| Crystal | Symmetry | Theory | Conduction-band effective mass [mₑ] |
|---|---|---|---|
| CaTa2O6 | #136 | PBE | 2.05 |
| GeSi5N8 | Pm | GFN1-xTB (tight binding) | 0.89 |